Simulation summary

* (110)-oriented CuNiSe$_2$S$_2$ surface (P2/m), 5.8 Å film: GGA-PBEsol density of electronic states g(E) within roughly 0.2 eV on either side of the Fermi level 0.597 states/eV per atom
* CuBiTeSe (Pmc21), (010) surface, 13.1 Å film: GGA-PBE electron affinity (EA) 4.49 eV
* BiSbTe$_2$Se (R3m): r2SCAN+rVV10 computed VBM–CBM gap 0.37 eV
* Cd$_4$Te$_3$S (Pm-3m): r²SCAN (remark: doubtful) density of electronic states g(E) within roughly 0.4 eV on either side of the Fermi level 0.226 states/eV per atom
* ZnBe$_3$Si$_4$C$_4$S$_4$, free-standing 2D crystal: PET-OMat-S (machine-learned potential) (remark: doubtful: the cell and its end members may not have kept one structure) mixing energy relative to isostructural BeSiCS and ZnSiCS sheets -10.54 meV per atom
* Ga$_5$InSe$_4$S$_2$ (Cm): PBE+D3(BJ) average interlayer spacing 7.950 Å
* tetragonal SrTiO3 (I4/mcm): r2SCAN+D3(BJ)-ATM average ε$_∞$ 5.640, isotropically averaged refractive index n(λ → ∞) 2.375, birefringence n$_∥$ − n$_⊥$ relative to the optic axis 0.003 [measured: SrTiO3 (Pm-3m): refractive index = 2.409 (single crystal, at 589 nm); SrTiO3 (perovskite, Pm-3m): electronic permittivity = 5.2; SrTiO3 (phase not stated): size of the birefringence = 0.0024 (single crystal, fully 18O-substituted, approximate low-temperature maximum, under 1.40 kV/cm along [110], rotating analyzer)]
* (100)-oriented WGeSi surface (Ibam), 4.0 Å film: r²SCAN computed VBM–CBM gap 0.00 eV